First-principles data

crystal, symmetry, case, functional, remark, result
tungsten disilicide, I4/mmm, W-site Ta, optB86b-vdW on r2SCAN geometries, not checked against measurements; may not be converged with the cell's size, solution energy (against bulk Ta and bulk W) -0.26 eV
silicon-I, -, "Cu at an interstitial site neighboring a substitutional Zn dopant, charge 0, spin 1/2, about Cs symmetry, nucleus: Si with 4 Si at 2.35 to 2.36 Å, 3.81 Å from the atom with the most spin, mean of 2 alike", PBEsol on HSE06 geometries, the isotropic part lacks core polarization, isotropic ²⁹Si hyperfine coupling a -4.88 MHz; axial ²⁹Si hyperfine coupling b (A∥ = a + 2b) -2.15 MHz
the reaction Mo(OH)* → MoO* + H* on Mo/N-terminated β-Mo2N(001), -, -, optB88-vdW//rev-vdW-DF2, the same calculation in rev-vdW-DF2 missed its lab check, activation barrier from the adsorbed reactant 1.13 eV
reaction HF* → F* + H* on Si/Ti-terminated C54-TiSi2(131) (axes a < b < c), -, -, RPBE//rev-vdW-DF2, not checked against measurements, reaction energy (each species adsorbed separately) -1.37 eV
perovskite SrTiO3 with 1 Zr for Ti in 4 formula units, -, "(110) film at -2% biaxial strain, space group P1, pseudocubic axes a ≤ b", DFT (LDA), not checked against measurements; for one orientation of the dopants, lattice constant a 3.890 Å; lattice constant b 3.913 Å; lattice constant c 3.830 Å; volume per formula unit 58.25 Å³; mean bond angle at the anions that join octahedra 163.5 degrees; largest deviation of a cell angle from 90° 2.1 degrees
•Si≡Si3 defect near the SiO2/Si(001) interface, -, "0.7 Å into the Si from interface 2, total charge 0, reaction: Si• + H2 → Si-H + H", r2SCAN+rVV10 + transition-state theory with a kT/h prefactor, "one path at one site in one model; the released atom ends up bonded, not free; an end point may not be fully relaxed; more than one step, with one saddle converged; the same calculation in HSE06 missed its lab check", log10 of the zero-point-corrected forward rate per second (at 125 °C) -0.5; log10 of the zero-point-corrected forward rate per second (at 400 °C) 5.2; log10 of the zero-point-corrected reverse rate per second (at 125 °C) 2.0; log10 of the zero-point-corrected reverse rate per second (at 400 °C) 6.7
HCl adsorbed on the amorphous Ta2O5 surface carrying 4.7 OH per square nanometre, -, "coverage 0.79 per nm², intact", r2SCAN+rVV10, "one small patch, and a learned potential made the glass; the surface is metastable, as it has a lower form; at best metastable, as a reacted form is lower in r2SCAN+rVV10", net Bader charge on the adsorbate -0.04 e; vacuum level shift on adsorption 0.20 eV
α-alumina, R-3c, "O-site N neighboring Al-site Ge, charge 0, atom: Al with 1 N at 1.85 Å and 5 O at 1.87 to 2.00 Å, 1.9 Å from the defect", r2SCAN ΔSCF, "such values missed their lab check, which had only other elements", core-level Al 2p binding-energy shift (relative to the perfect crystal) -0.59 eV; initial-state part of the Al 2p shift (relative to the perfect crystal) -0.48 eV; final-state (screening) part of the Al 2p shift (relative to the perfect crystal) -0.11 eV